Calculated properties

Formula; Theory; Remark; Result
tetragonal zinc tin phosphide (110) with a tetragonal Ga2AsP(112) [zincblende (110)] overlayer, fit 3; r²SCAN+rVV10; not checked against measurements; "VBM of Ga2AsP relative to ZnSnP2 0.09 eV; CBM of Ga2AsP relative to ZnSnP2 0.19 eV"
rhombohedral barium titanate (11-20) with a tetragonal AlInP2(100) [zincblende (110)] overlayer; r²SCAN+rVV10 with HSE06 band edges; -; "VBM of AlInP2 relative to BaTiO3 3.44 eV; CBM of AlInP2 relative to BaTiO3 1.96 eV"